Computed values

[PBEsol ΔSCF on r²SCAN geometries] h-BN [P63/mmc], Be on B's site next to N on B's site, at the measured lattice, charge -1, atom: N with 3 N at 1.42 to 1.50 Å, part of the defect (remark: such values missed their lab check): core-level N 1s binding-energy shift (relative to the perfect crystal) = 2.33 eV
[PBEsol ΔSCF on r²SCAN+rVV10 geometries] am-HfO2 with a surface OH concentration of 6.7 per nm², N atom (bonded to 2 C and Zr, and to Hf of the surface) of intact adsorbed ZrCp(NMe2)3, adsorbate coverage of 0.84 per nm² (remark: not checked against measurements; one small patch, and a learned potential made the glass; a bond of the surface opens): core-level N 1s binding-energy shift (relative to N bonded to 2 C and Zr in gaseous ZrCp(NMe2)3, a mean over 3 such atoms) = -0.30 eV
[r²SCAN ΔSCF on r²SCAN+rVV10 geometries] α-cristobalite SiO2(101) with 4.9 single silanols per nm², N atom (in C6H17N3Zr; bonded to 2 C and Zr; N-C 1.44 to 1.45 Å, N-Zr 2.04 Å; one of 2 alike) of the adsorbed product of the step O-Zr(NMe2)3* + H → O-Zr(NMe2)2(NMeCH2)* + H2 (earlier: Zr(NMe2)4 binds at O-H and loses NMe2 as HNMe2), coverage 0.61 per nm² (remark: not checked against measurements; the product may have lower forms): core-level N 1s binding-energy shift (relative to N bonded to 2 C and Zr in gaseous Zr(NMe2)4) = 0.25 eV, initial-state part of the N 1s shift (relative to N bonded to 2 C and Zr in gaseous Zr(NMe2)4) = 0.80 eV, final-state (screening) part of the N 1s shift (relative to N bonded to 2 C and Zr in gaseous Zr(NMe2)4) = -0.55 eV
[RPBE ΔSCF on r²SCAN+rVV10 geometries] clean Cu(110), N atom (in C2H6N; bonded to 2 C, and to 2 Cu of the surface) of the adsorbed product of the step SiMe3(NMe2) → SiMe3* + NMe2*, adsorbate coverage of 0.93 per nm² (remark: not checked against measurements; the product may have lower forms): core-level N 1s binding-energy shift (relative to N bonded to 2 C and Si in gaseous SiMe3(NMe2), after adding the adsorbate-free surface's work function) = -1.67 eV
[r²SCAN ΔSCF on r²SCAN+rVV10 geometries] bare TiN (100) substrate, N atom (in C2H6N; bonded to 2 C, and to Ti of the surface) of the adsorbed product of the step HfCp(NMe2)3 → Hf(C5H5)(NMe2)2* + NMe2*, adsorbate coverage of 0.86 per nm² (remark: not checked against measurements; the program warned about the relaxation's electronic state; the product may have lower forms; the hole is probably overscreened in this small cell): core-level N 1s binding-energy shift (relative to N bonded to 2 C and Hf in gaseous HfCp(NMe2)3, a mean over 3 such atoms, after adding the adsorbate-free surface's work function) = -2.17 eV, final-state (screening) part of the N 1s shift (relative to N bonded to 2 C and Hf in gaseous HfCp(NMe2)3, a mean over 3 such atoms, after adding the adsorbate-free surface's work function) = -1.97 eV
[PBEsol ΔSCF on HSE06 geometries] Al2O3 on Al0.25Ga0.75N(0001), N atom (bonded to 3 Ga at 1.86 to 1.88 Å; 0.0 Å from the defect's centre; 1.0 Å into the Al0.25Ga0.75N from the interface at the N face (000-1) of Al0.25Ga0.75N) at an N dangling bond (backed by three Ga) (charge -1; 1.0 Å into the Al0.25Ga0.75N from the interface at the N face (000-1) of Al0.25Ga0.75N) in a stack (remark: atoms' shifts narrowly missed their lab check; one small model of the interface; the glass has partly ordered): core-level N 1s binding-energy shift (relative to the same atom without the defect) = -2.39 eV, initial-state part of the N 1s shift (relative to the same atom without the defect) = -1.91 eV, final-state (screening) part of the N 1s shift (relative to the same atom without the defect) = -0.48 eV
[PBEsol ΔSCF on r²SCAN+rVV10 geometries] 0.25 ML O(hcp)/Ru(0001)-(2×2), N atom (bonded to 2 C and Hf; N-C 1.40 to 1.46 Å, N-Hf 2.11 Å; one of 3 alike) of intact adsorbed Hf(NEt2)4, adsorbate coverage of 0.57 per nm² (remark: not checked against measurements): core-level N 1s binding-energy shift (relative to N bonded to 2 C and Hf in gaseous Hf(NEt2)4, after adding the adsorbate-free surface's work function) = 0.00 eV
[PBEsol ΔSCF on HSE06 geometries] Si3N4/GaN stack with interfaces on the polar GaN faces, N atom (bonded to 4 Si at 1.78 to 1.96 Å; 2.1 Å from the defect's centre; 4.1 Å into the amorphous Si3N4 from the interface at the N face (000-1) of GaN) at an N vacancy (charge +3; 4.0 Å into the amorphous Si3N4 from the interface at the N face (000-1) of GaN) in a stack (remark: atoms' shifts narrowly missed their lab check; one small model of the interface): core-level N 1s binding-energy shift (relative to the same atom without the defect) = 2.54 eV, initial-state part of the N 1s shift (relative to the same atom without the defect) = 2.88 eV, final-state (screening) part of the N 1s shift (relative to the same atom without the defect) = -0.34 eV